DFT results

Task: estimate the r2SCAN meta-GGA result for AlGe4Sr2Zn3 [P-4m2, #115].
Answer: nearest neighbours (Zn–Ge) 2.50 Å, nearest neighbours (Al–Ge) 2.62 Å and nearest neighbours (Sr–Zn) 3.35 Å

Q: What does r2SCAN+U give for BaYFeO4 [Pnma]?
A: The nearest neighbours (Fe–O) is 1.86 Å, the nearest neighbours (Y–O) is 2.24 Å and the nearest neighbours (Ba–O) is 2.71 Å.

Task: estimate the r2SCAN meta-GGA result for GeRh3Y4 [Pmm2, #25].
Answer: nearest neighbours (Rh–Ge) 2.61 Å, nearest neighbours (Rh–Rh) 2.76 Å and nearest neighbours (Y–Rh) 2.87 Å

Q: What does r2SCAN meta-GGA give for As2CaRh [P4/nmm, #129]?
A: The nearest neighbours (Rh–As) is 2.45 Å, the nearest neighbours (As–As) is 2.83 Å and the nearest neighbours (Ca–As) is 3.01 Å.

Q: What does r2SCAN+U give for Fe5O15Sr6 [P1, #1]?
A: The nearest neighbours (Fe–O) is 1.82 Å and the nearest neighbours (Sr–O) is 2.38 Å.

Q: What does r2SCAN+rVV10 give for C19H13CoNO5 [C2/c, #15]?
A: The nearest neighbours (H–C) is 1.08 Å, the nearest neighbours (C–O) is 1.26 Å, the nearest neighbours (N–O) is 1.33 Å, the nearest neighbours (C–C) is 1.37 Å and the nearest neighbours (Co–O) is 2.05 Å.

Q: What does r2SCAN+rVV10 give for ordered Cs0.25Li0.75CaBr3 [Im-3, #204]?
A: The nearest neighbours (Li–Br) is 2.67 Å, the nearest neighbours (Ca–Br) is 2.87 Å and the nearest neighbours (Cs–Br) is 3.84 Å.

Task: estimate the r2SCAN+rVV10 result for Au2Bi3Sr [C2/m, #12].
Answer: nearest neighbours (Au–Au) 2.83 Å, nearest neighbours (Au–Bi) 2.91 Å and nearest neighbours (Sr–Au) 3.14 Å

Task: estimate the r2SCAN+rVV10 result for BiCe2Se6Tl3 [C2/m, #12].
Answer: nearest neighbours (Bi–Se) 2.96 Å, nearest neighbours (Ce–Se) 2.98 Å and nearest neighbours (Tl–Se) 3.30 Å

Q: What does r2SCAN+rVV10 give for UTe2Br [C2/m]?
A: The nearest neighbours (U–Br) is 2.89 Å and the nearest neighbours (U–Te) is 3.05 Å.

Task: estimate the r2SCAN meta-GGA result for CGaLa4 [Cmc21, #36].
Answer: nearest neighbours (La–C) 2.49 Å and nearest neighbours (La–Ga) 3.29 Å

Q: What does r2SCAN meta-GGA give for CrMn2Si [Fm-3m, #225]?
A: The nearest neighbours (Mn–Cr) is 2.60 Å and the nearest neighbours (Mn–Si) is 2.60 Å.

Q: What does r2SCAN meta-GGA give for Ir2SnTi [I4/mmm, #139]?
A: The nearest neighbours (Ir–Sn) is 2.77 Å and the nearest neighbours (Ir–Ti) is 2.77 Å.

Task: estimate the r2SCAN+U result for BaCo(CO3)F2 [P63].
Answer: nearest neighbours (C–O) 1.28 Å, nearest neighbours (Co–F) 1.96 Å and nearest neighbours (Ba–F) 2.84 Å

Q: What does r2SCAN meta-GGA give for CCr3 [Cmcm, #63]?
A: The nearest neighbours (Cr–C) is 2.08 Å.

Task: estimate the r2SCAN meta-GGA result for CrRh4CuAl2 [P4/mmm].
Answer: nearest neighbours (Cr–Rh) 2.57 Å, nearest neighbours (Rh–Al) 2.57 Å and nearest neighbours (Rh–Cu) 2.58 Å